Simulation summary

La$_{4}$S$_{4}$TeSe in C2/m / DFT-r2SCAN / mean nearest-neighbour (NN) distance of tellurium for a coordination number of 4: 3.204 Å / mean nearest-neighbour (NN) distance of selenium for a coordination number of 4: 3.117 Å
Cd2HgSe2Te in Cm / DFT-r2SCAN / mean nearest-neighbour (NN) distance of tellurium for a coordination number of 4: 2.819 Å
Cu2CdSnTe3S in Cm / DFT-r2SCAN / mean nearest-neighbour (NN) distance of tellurium for a coordination number of 4: 2.706 Å / mean nearest-neighbour (NN) distance of sulfur for a coordination number of 4: 2.417 Å
Zn$_{3}$SeTe$_{2}$ in Cc / DFT-PBEsol / mean nearest-neighbour (NN) distance of tellurium for a coordination number of 4: 2.619 Å